Relaxed structures from a DFT study of CH2C(O)CHC(C)O adsorbed on Rh(100)

They can include metastable forms and reference structures, such as a clean host or a free molecule. Learned potentials proposed many of the starting structures, and made any amorphous part.

A slab (C5H3O2Rh80), relaxed in rev-vdW-DF2 with the first 48 atoms held:
90
Lattice="10.7803 0 0 0 10.7803 0 0 0 25" pbc="T T F"
Rh 0 0 6
Rh 2.695 0 6
Rh 5.39 0 6
Rh 8.085 0 6
Rh 0 2.695 6
Rh 2.695 2.695 6
Rh 5.39 2.695 6
Rh 8.085 2.695 6
Rh 0 5.39 6
Rh 2.695 5.39 6
Rh 5.39 5.39 6
Rh 8.085 5.39 6
Rh 0 8.085 6
Rh 2.695 8.085 6
Rh 5.39 8.085 6
Rh 8.085 8.085 6
Rh 1.347 1.347 7.906
Rh 4.043 1.347 7.906
Rh 6.738 1.347 7.906
Rh 9.433 1.347 7.906
Rh 1.347 4.043 7.906
Rh 4.043 4.043 7.906
Rh 6.738 4.043 7.906
Rh 9.433 4.043 7.906
Rh 1.347 6.738 7.906
Rh 4.043 6.738 7.906
Rh 6.738 6.738 7.906
Rh 9.433 6.738 7.906
Rh 1.347 9.433 7.906
Rh 4.043 9.433 7.906
Rh 6.738 9.433 7.906
Rh 9.433 9.433 7.906
Rh 0 0 9.811
Rh 2.695 0 9.811
Rh 5.39 0 9.811
Rh 8.085 0 9.811
Rh 0 2.695 9.811
Rh 2.695 2.695 9.811
Rh 5.39 2.695 9.811
Rh 8.085 2.695 9.811
Rh 0 5.39 9.811
Rh 2.695 5.39 9.811
Rh 5.39 5.39 9.811
Rh 8.085 5.39 9.811
Rh 0 8.085 9.811
Rh 2.695 8.085 9.811
Rh 5.39 8.085 9.811
Rh 8.085 8.085 9.811
Rh 1.339 1.35 11.746
Rh 4.033 1.349 11.706
Rh 6.74 1.345 11.722
Rh 9.432 1.347 11.741
Rh 1.347 4.04 11.741
Rh 4.037 4.042 11.733
Rh 6.735 4.045 11.72
Rh 9.433 4.036 11.735
Rh 1.35 6.735 11.728
Rh 4.045 6.742 11.734
Rh 6.733 6.738 11.726
Rh 9.429 6.74 11.717
Rh 1.35 9.43 11.728
Rh 4.032 9.446 11.745
Rh 6.747 9.421 11.708
Rh 9.452 9.449 11.744
Rh 8.057 2.702 13.544
Rh 2.696 5.404 13.548
Rh 5.397 5.387 13.55
Rh 8.079 5.394 13.548
Rh 10.772 5.403 13.547
Rh 2.694 8.081 13.547
Rh 10.777 8.069 13.546
Rh 8.071 10.77 13.544
Rh 5.383 2.686 13.606
Rh 10.736 2.728 13.624
Rh 5.4 8.089 13.551
Rh 8.084 8.083 13.551
Rh 10.738 10.746 13.611
Rh 5.416 10.778 13.614
Rh 2.695 2.756 13.691
Rh 2.753 10.766 13.692
C 4.142 1.288 14.531
O 1.28 0.436 15.22
C 1.249 1.745 15.54
C 10.744 2.377 15.711
C 2.484 2.448 15.804
C 3.788 1.696 15.926
H 9.919 1.706 15.974
H 10.743 3.334 16.243
H 2.4 3.355 16.412
O 4.458 1.603 16.936

A slab (C5H3O2Rh80), relaxed in rev-vdW-DF2 with the first 48 atoms held:
90
Lattice="10.7803 0 0 0 10.7803 0 0 0 25" pbc="T T F"
Rh 0 0 6
Rh 2.695 0 6
Rh 5.39 0 6
Rh 8.085 0 6
Rh 0 2.695 6
Rh 2.695 2.695 6
Rh 5.39 2.695 6
Rh 8.085 2.695 6
Rh 0 5.39 6
Rh 2.695 5.39 6
Rh 5.39 5.39 6
Rh 8.085 5.39 6
Rh 0 8.085 6
Rh 2.695 8.085 6
Rh 5.39 8.085 6
Rh 8.085 8.085 6
Rh 1.347 1.347 7.906
Rh 4.043 1.347 7.906
Rh 6.738 1.347 7.906
Rh 9.433 1.347 7.906
Rh 1.347 4.043 7.906
Rh 4.043 4.043 7.906
Rh 6.738 4.043 7.906
Rh 9.433 4.043 7.906
Rh 1.347 6.738 7.906
Rh 4.043 6.738 7.906
Rh 6.738 6.738 7.906
Rh 9.433 6.738 7.906
Rh 1.347 9.433 7.906
Rh 4.043 9.433 7.906
Rh 6.738 9.433 7.906
Rh 9.433 9.433 7.906
Rh 0 0 9.811
Rh 2.695 0 9.811
Rh 5.39 0 9.811
Rh 8.085 0 9.811
Rh 0 2.695 9.811
Rh 2.695 2.695 9.811
Rh 5.39 2.695 9.811
Rh 8.085 2.695 9.811
Rh 0 5.39 9.811
Rh 2.695 5.39 9.811
Rh 5.39 5.39 9.811
Rh 8.085 5.39 9.811
Rh 0 8.085 9.811
Rh 2.695 8.085 9.811
Rh 5.39 8.085 9.811
Rh 8.085 8.085 9.811
Rh 6.745 1.348 11.738
Rh 1.353 1.352 11.715
Rh 4.044 1.351 11.717
Rh 9.439 1.36 11.735
Rh 1.327 4.022 11.745
Rh 4.037 4.047 11.714
Rh 6.742 4.043 11.73
Rh 9.43 4.041 11.743
Rh 1.35 6.731 11.709
Rh 4.04 6.74 11.722
Rh 9.422 6.741 11.742
Rh 6.745 6.752 11.736
Rh 1.333 9.45 11.741
Rh 4.037 9.428 11.725
Rh 6.733 9.431 11.735
Rh 9.423 9.431 11.713
Rh 2.713 0.004 13.542
Rh 5.366 0.004 13.535
Rh 2.714 2.698 13.546
Rh 5.375 2.703 13.544
Rh 0.009 5.397 13.547
Rh 2.693 5.391 13.549
Rh 5.378 5.389 13.547
Rh 8.077 5.393 13.546
Rh 2.688 8.075 13.545
Rh 5.368 8.077 13.548
Rh 8.005 0.027 13.638
Rh 0.034 2.727 13.619
Rh 8.046 2.741 13.643
Rh 0.015 8.049 13.626
Rh 8.039 8.015 13.739
Rh 0.06 10.755 13.707
C 9.653 9.397 14.496
O 10.305 1.368 15.253
C 8.633 9.617 15.505
C 9.001 1.402 15.563
C 8.388 2.696 15.744
C 8.22 0.197 15.79
O 7.918 8.571 15.825
H 9.07 3.51 16.008
H 7.285 0.314 16.345
H 7.426 2.714 16.267

A slab (C5H3O2Rh80), relaxed in rev-vdW-DF2 with the first 48 atoms held:
90
Lattice="10.7803 0 0 0 10.7803 0 0 0 25" pbc="T T F"
Rh 0 0 6
Rh 2.695 0 6
Rh 5.39 0 6
Rh 8.085 0 6
Rh 0 2.695 6
Rh 2.695 2.695 6
Rh 5.39 2.695 6
Rh 8.085 2.695 6
Rh 0 5.39 6
Rh 2.695 5.39 6
Rh 5.39 5.39 6
Rh 8.085 5.39 6
Rh 0 8.085 6
Rh 2.695 8.085 6
Rh 5.39 8.085 6
Rh 8.085 8.085 6
Rh 1.347 1.347 7.906
Rh 4.043 1.347 7.906
Rh 6.738 1.347 7.906
Rh 9.433 1.347 7.906
Rh 1.347 4.043 7.906
Rh 4.043 4.043 7.906
Rh 6.738 4.043 7.906
Rh 9.433 4.043 7.906
Rh 1.347 6.738 7.906
Rh 4.043 6.738 7.906
Rh 6.738 6.738 7.906
Rh 9.433 6.738 7.906
Rh 1.347 9.433 7.906
Rh 4.043 9.433 7.906
Rh 6.738 9.433 7.906
Rh 9.433 9.433 7.906
Rh 0 0 9.811
Rh 2.695 0 9.811
Rh 5.39 0 9.811
Rh 8.085 0 9.811
Rh 0 2.695 9.811
Rh 2.695 2.695 9.811
Rh 5.39 2.695 9.811
Rh 8.085 2.695 9.811
Rh 0 5.39 9.811
Rh 2.695 5.39 9.811
Rh 5.39 5.39 9.811
Rh 8.085 5.39 9.811
Rh 0 8.085 9.811
Rh 2.695 8.085 9.811
Rh 5.39 8.085 9.811
Rh 8.085 8.085 9.811
Rh 6.728 1.347 11.735
Rh 1.331 1.35 11.717
Rh 4.039 1.35 11.717
Rh 9.424 1.352 11.747
Rh 1.334 4.03 11.743
Rh 6.744 4.033 11.731
Rh 9.433 4.036 11.739
Rh 4.042 4.052 11.709
Rh 1.346 6.731 11.737
Rh 4.039 6.735 11.725
Rh 6.734 6.742 11.716
Rh 9.437 6.739 11.73
Rh 1.349 9.429 11.725
Rh 4.051 9.423 11.708
Rh 6.752 9.45 11.746
Rh 9.434 9.444 11.739
Rh 5.357 2.708 13.537
Rh 2.702 5.381 13.55
Rh 5.386 5.394 13.548
Rh 8.077 5.409 13.541
Rh 0.003 8.079 13.549
Rh 2.703 8.083 13.544
Rh 5.369 10.772 13.54
Rh 2.703 2.689 13.622
Rh 8.023 2.761 13.589
Rh 0 5.397 13.552
Rh 5.386 8.084 13.55
Rh 8.084 8.073 13.55
Rh 8.071 10.733 13.629
Rh 2.704 10.774 13.591
Rh 10.776 10.744 13.675
Rh 0.008 2.711 13.792
C 1.48 1.37 14.537
O 8.344 1.413 15.211
C 9.625 1.602 15.564
C 10.471 0.42 15.749
C 10.099 2.928 15.826
C 1.144 0.764 15.88
H 9.338 3.706 15.931
H 10.058 10.378 16.343
H 0.197 3.044 16.467
O 1.906 0.478 16.788

A slab (C5H3O2Rh80), relaxed in rev-vdW-DF2 with the first 48 atoms held:
90
Lattice="10.7803 0 0 0 10.7803 0 0 0 25" pbc="T T F"
Rh 0 0 6
Rh 2.695 0 6
Rh 5.39 0 6
Rh 8.085 0 6
Rh 0 2.695 6
Rh 2.695 2.695 6
Rh 5.39 2.695 6
Rh 8.085 2.695 6
Rh 0 5.39 6
Rh 2.695 5.39 6
Rh 5.39 5.39 6
Rh 8.085 5.39 6
Rh 0 8.085 6
Rh 2.695 8.085 6
Rh 5.39 8.085 6
Rh 8.085 8.085 6
Rh 1.347 1.347 7.906
Rh 4.043 1.347 7.906
Rh 6.738 1.347 7.906
Rh 9.433 1.347 7.906
Rh 1.347 4.043 7.906
Rh 4.043 4.043 7.906
Rh 6.738 4.043 7.906
Rh 9.433 4.043 7.906
Rh 1.347 6.738 7.906
Rh 4.043 6.738 7.906
Rh 6.738 6.738 7.906
Rh 9.433 6.738 7.906
Rh 1.347 9.433 7.906
Rh 4.043 9.433 7.906
Rh 6.738 9.433 7.906
Rh 9.433 9.433 7.906
Rh 0 0 9.811
Rh 2.695 0 9.811
Rh 5.39 0 9.811
Rh 8.085 0 9.811
Rh 0 2.695 9.811
Rh 2.695 2.695 9.811
Rh 5.39 2.695 9.811
Rh 8.085 2.695 9.811
Rh 0 5.39 9.811
Rh 2.695 5.39 9.811
Rh 5.39 5.39 9.811
Rh 8.085 5.39 9.811
Rh 0 8.085 9.811
Rh 2.695 8.085 9.811
Rh 5.39 8.085 9.811
Rh 8.085 8.085 9.811
Rh 6.73 1.346 11.739
Rh 9.419 1.347 11.706
Rh 1.349 1.353 11.726
Rh 4.049 4.032 11.727
Rh 6.744 4.041 11.725
Rh 9.431 4.037 11.734
Rh 1.354 4.051 11.713
Rh 1.341 6.735 11.725
Rh 4.036 6.738 11.713
Rh 6.743 6.74 11.726
Rh 9.433 6.735 11.734
Rh 1.344 9.428 11.717
Rh 4.044 9.443 11.742
Rh 6.729 9.44 11.744
Rh 9.422 9.436 11.732
Rh 4.05 1.338 11.759
Rh 2.68 2.707 13.546
Rh 0.005 5.382 13.55
Rh 2.694 5.391 13.549
Rh 5.386 5.41 13.535
Rh 8.083 5.387 13.547
Rh 0.004 8.085 13.548
Rh 2.684 8.08 13.548
Rh 5.381 8.059 13.545
Rh 8.087 8.072 13.546
Rh 2.658 10.773 13.549
Rh 10.772 0.006 13.601
Rh 10.774 2.696 13.616
Rh 5.362 2.754 13.598
Rh 5.345 10.733 13.633
Rh 8.084 2.686 13.708
Rh 8.096 10.74 13.71
C 9.531 1.4 14.549
C 6.776 2.284 15.388
H 5.713 2.663 15.547
O 5.64 0.179 15.636
C 6.787 0.815 15.596
C 8.017 0.107 15.86
C 9.289 0.907 15.948
H 7.391 2.872 16.09
H 7.947 9.951 16.423
O 10.008 1.019 16.923
